Computed values

The (110) facet of tetragonal LaMgSi (I4$_1$md) (6.1 Å thick) was studied in DFT-LDA, where its avg. NN distance r$_{NN}$ equals 2.736 Å, its distance between the top and bottom atomic planes of the slab equals 4.639 Å and its separation of the closest pair of atoms equals 2.583 Å. The (010) facet of orthorhombic CGeSi$_4$ (Imm2) (7.2 Å thick) was studied in GGA-PBEsol, where its avg. NN distance r$_{NN}$ equals 2.119 Å, its distance between the top and bottom atomic planes of the slab equals 6.245 Å and its separation of the closest pair of atoms equals 1.853 Å. The (100) facet of orthorhombic PbSiO$_4$ (Pmn2$_1$) (7.5 Å thick) was studied in DFT-LDA, where its avg. NN distance r$_{NN}$ equals 1.858 Å, its distance between the top and bottom atomic planes of the slab equals 6.788 Å and its separation of the closest pair of atoms equals 1.614 Å. Within r2SCAN+D3(BJ), a sheet of orthorhombic SiP2 (Pbam) (2 layers) is found to have an avg. NN distance r$_{NN}$ of 2.240 Å, a vertical distance between the top and bottom atoms of 12.82 Å and a mean layer spacing of 7.207 Å. Within GGA-PBEsol, the (10-10) facet of wurtzite AlN (16.2 Å thick) is found to have an avg. NN distance r$_{NN}$ of 1.857 Å, a distance between the top and bottom atomic planes of the slab of 14.29 Å and a separation of the closest pair of atoms of 1.768 Å. Within GGA-PBEsol, the (010) facet of orthorhombic Hg$_2$Zn$_3$S$_4$Se (Imm2) (5.9 Å thick) is found to have an avg. NN distance r$_{NN}$ of 2.356 Å, a distance between the top and bottom atomic planes of the slab of 4.389 Å and a separation of the closest pair of atoms of 2.276 Å. The (010) facet of orthorhombic CoNiGe$_2$ (Pmc2$_1$) (17.8 Å thick) was studied in GGA-PBE, where its avg. NN distance r$_{NN}$ equals 2.335 Å, its distance between the top and bottom atomic planes of the slab equals 16.43 Å and its separation of the closest pair of atoms equals 2.295 Å. Within GGA-PBE, the (11-20) facet of trigonal CdHgSe$_2$ (P3m1) (6.6 Å thick) is found to have an avg. NN distance r$_{NN}$ of 2.638 Å, a distance between the top and bottom atomic planes of the slab of 4.748 Å and a separation of the closest pair of atoms of 2.602 Å. An atomically thin sheet of monoclinic TiSnSe$_4$ (P2/m) (2 monolayers) was studied in PBE+D3(BJ), where its avg. NN distance r$_{NN}$ equals 2.591 Å, its vertical distance between the top and bottom atoms equals 9.202 Å and its mean layer spacing equals 6.011 Å. Within GGA-PBE, the (100) surface of InGaP2 (Pmn21) (4.0 Å film) is found to have an avg. NN distance r$_{NN}$ of 2.364 Å, a distance between the top and bottom atomic planes of the slab of 2.589 Å and a separation of the closest pair of atoms of 2.312 Å. Within r²SCAN, the (11-20) facet of trigonal Na$_2$PtC$_2$ (P-3m1) (6.8 Å thick) is found to have an avg. NN distance r$_{NN}$ of 1.899 Å, a distance between the top and bottom atomic planes of the slab of 4.600 Å and a separation of the closest pair of atoms of 1.269 Å. Within GGA-PBEsol, the (11-20) facet of rhombohedral Pb$_3$Cd$_2$SeTe$_4$ (R-3m) (4.4 Å thick) is found to have an avg. NN distance r$_{NN}$ of 2.824 Å, a distance between the top and bottom atomic planes of the slab of 2.587 Å and a separation of the closest pair of atoms of 2.794 Å.